r²SCAN+rVV10 predicts that Ba2 Te4 Zr1 [Pbam] has a ρ of 5.50 g/cm^3, a ΔE vs. competing phases of 72 meV per atom and a cohesive energy of 4.51 eV/atom.

GGA-PBEsol predicts that Al2AsHTe [P3m1] has a ρ of 3.59 g/cm^3.

rev-vdW-DF2 predicts that Br4 Ca1 Pb1 [P2₁/c] has a ρ of 4.56 g/cm^3 and a ΔE vs. competing phases of 25 meV per atom.

GGA-PBEsol predicts that Li2 Rh1 [P6/mmm] has a ρ of 4.97 g/cm^3 and a density of states at the Fermi level of 0.36 per eV per atom.

r²SCAN+rVV10 predicts that Ir1 Te2 [C2/m] has a ρ of 10.37 g/cm^3, a ΔE vs. competing phases of -59 meV per atom, a cohesive energy of 4.54 eV/atom and a density of states at the Fermi level of 0.17 per eV per atom. In experiments on Ir1 Te2 (P-3m1), the density is 10.3 g/cm³ (X-ray density).

r²SCAN predicts that Pb2 S4 Si1 [Ibam] has a ρ of 4.61 g/cm^3, a ΔE vs. competing phases of 100 meV per atom and a cohesive energy of 3.81 eV/atom. Experimentally, Pb2 S4 Si1 (monoclinic, P21/c) has a density of 5.51 g/cm³ (calculated from X-ray cell).

r²SCAN+rVV10 predicts that alpha-BeI₂ has a ρ of 4.28 g/cm^3, a ΔE vs. competing phases of 13 meV per atom and a cohesive energy of 2.90 eV/atom. As measured, it has a density of 4.325 g/cm³ (orthorhombic, 298 K). As measured, BeI2 (phase not stated) has a cohesive energy of 2.52 eV per atom (heats of formation).

r²SCAN+rVV10 predicts that Ge1 N1 O2 Sc1 [R3m] has a ρ of 5.03 g/cm^3, a ΔE vs. competing phases of 93 meV per atom and a cohesive energy of 5.99 eV/atom.

r²SCAN predicts that Ni3ZnGaGe [P-6m2] has a ρ of 7.70 g/cm^3, a ΔE vs. competing phases of 23 meV per atom and a density of states at the Fermi level of 0.46 per eV per atom.

optB86b-vdW gives F6 Hg3 Ir1 [P3̄1m] a ρ of 9.26 g/cm^3, a ΔE vs. competing phases of 92 meV per atom and a density of states at the Fermi level of 0.99 per eV per atom.

r²SCAN predicts that NaLi5As2 [P4/nmm] has a ρ of 2.81 g/cm^3 and a cohesive energy of 2.58 eV/atom.

r²SCAN predicts that Be2 N3 P1 [Imm2] has a ρ of 3.25 g/cm^3, a ΔE vs. competing phases of 18 meV per atom and a cohesive energy of 5.38 eV/atom.

r²SCAN+rVV10 gives KNaTe2 [P63/mmc] a ρ of 3.56 g/cm^3, a ΔE vs. competing phases of 58 meV per atom and a cohesive energy of 2.66 eV/atom.

r²SCAN+rVV10 predicts that Ba1 Bi2 Mg2 [P3̄m1] has a ρ of 5.94 g/cm^3, a ΔE vs. competing phases of -98 meV per atom and a cohesive energy of 2.97 eV/atom. In the lab, it shows a density of 5.95 g/cm³ (Al2CaSi2 type, X-ray density).

r²SCAN+U gives Li1 Ni1 O2 [C2/m] a ρ of 4.84 g/cm^3 and a ΔE vs. competing phases of 6 meV per atom. When Li1 Ni1 O2 (R-3m) is measured, the density is 4.8 g/cm³.

r²SCAN gives anti-Ruddlesden-Popper Ca4Sb2O [I4/mmm] a ρ of 3.90 g/cm^3, a ΔE vs. competing phases of -71 meV per atom and a cohesive energy of 4.18 eV/atom.